DFT results

orthorhombic InOBr (Pmmn), under uniaxial strain of +3% in the [010] direction; vdW-DF-cx; lowest optical phonon frequency at Γ (imaginary shown as negative): 48.53 cm-1
1T-HfSe₂, biaxially strained by -4.5% in the (0001) plane; MACE-MPA-0+D3(BJ) (machine-learned potential); lowest optical phonon frequency at Γ (imaginary shown as negative): 138.3 cm-1
orthorhombic AlIn₂As₂Sb (Imm2), under uniaxial strain of -1% in the [001] direction; CHGNet 0.3.0 (machine-learned potential); lowest optical phonon frequency at Γ (imaginary shown as negative): 23.87 cm-1
Na3NbO8 (I-42m); MACE-MPA-0 (machine-learned potential); lowest optical phonon frequency at Γ (imaginary shown as negative): -33.09 cm-1
orthorhombic GaInScN₃ (Imm2), biaxially strained by -1.2% in the (001) plane; GGA-PBEsol; lowest optical phonon frequency at Γ (imaginary shown as negative): 109.8 cm-1; ε∞ (isotropic average): 6.960; n_avg (long-wavelength limit, mean over directions): 2.638
tetragonal Ru₂NbTi (P4/mmm), under uniaxial strain of -2.25% in the [110] direction; r²SCAN; lowest optical phonon frequency at Γ (imaginary shown as negative): 135.9 cm-1
rutile SnO₂ (P4₂/mnm), biaxially strained by -1% in the (110) plane; r²SCAN; lowest optical phonon frequency at Γ (imaginary shown as negative): 105.2 cm-1
tetragonal AlLaO₃ (I4/mcm), under uniaxial strain of -1.5% in the [001] direction; PET-MAD-S 1.6 (machine-learned potential); lowest optical phonon frequency at Γ (imaginary shown as negative): -65.18 cm-1
tetragonal HgZnI₄ (P4̄m2), under biaxial strain of +2.4% in the (001) plane, other dimensions fixed; PET-OMat-S+D3(BJ) (machine-learned potential); lowest optical phonon frequency at Γ (imaginary shown as negative): 14.48 cm-1
CoAl3 (P4/mmm), +2.4% biaxial strain in the (001) plane, other dimensions held; r²SCAN; lowest optical phonon frequency at Γ (imaginary shown as negative): 103.3 cm-1
gamma-CuBr (F4̄3m), under uniaxial strain of +1% in the [111] direction; optB86b-vdW; lowest optical phonon frequency at Γ (imaginary shown as negative): 130.2 cm-1
rhombohedral Sb, biaxially strained by -2% in the (0001) plane; PBE+D3; lowest optical phonon frequency at Γ (imaginary shown as negative): 113.8 cm-1